DFT results

Task: estimate the CCSD(T)//ωB97X-D3(BJ) result for the gas-phase dissociative ionization e⁻ + CF3OCF=CF2 → CF3O⁺ (much stretched) + C2F3 + 2 e⁻ (parent molecule: perfluoro(methyl vinyl ether)) (remark: DFT may falsely share the charge between the ion's pieces).
Answer: thermochemical threshold energy at 0 K 17.62 eV

Task: estimate the ωB97M-V/SMD//B3LYP-D4 result for the aqueous cleavage of the Si-O bond of Si(CH3)(OH)2-OSiH3 (a cluster model of a low-k organosilicate) by F⁻ with NH4⁺ (3 further explicit waters, etchant at 1 mol/L, its parts already together, associative path) (remark: this method missed its lab check).
Answer: gas-phase electronic part of the Gibbs energy barrier at 25 °C -48.5 kJ/mol, continuum solvation part of the Gibbs energy barrier at 25 °C 37.9 kJ/mol, zero-point part of the Gibbs energy barrier at 25 °C 15.8 kJ/mol, thermal enthalpy part of the Gibbs energy barrier at 25 °C -4.3 kJ/mol and entropic (-TΔS) part of the Gibbs energy barrier at 25 °C 63.6 kJ/mol

Task: estimate the r²SCAN result for an O atom (bonded to 4 In; 3.55 Å from the defect) at interstitial H (charge +1; as a hydroxyl; nearest metals Ga at 2.4 Å, In at 2.5 Å, Ga at 2.5 Å, In at 2.6 Å and In at 3.3 Å) in a-In-Ga-O (cation ratio In:Ga = 3:1) (remark: such values missed their lab check; a learned potential made the glass).
Answer: quadrupole coupling C_Q of ¹⁷O 2.65 MHz and field-gradient asymmetry η 0.60

Task: estimate the ωB97X-D3(BJ) result for gaseous BH2(NHtBu) (name: (tert-butylamino)borane).
Answer: Hirshfeld charge on the B atom 0.10 e, Hirshfeld charge on each lone H on the central B -0.07 e and Hirshfeld charge on the tert-butylamido ligand 0.04 e